PBEsol gives ordered CsSnCl1.5Br1.5 [Pmm2] ((001) in-plane biaxial strain of -1.2%) a volume per atom of 35.5 Å³ per atom.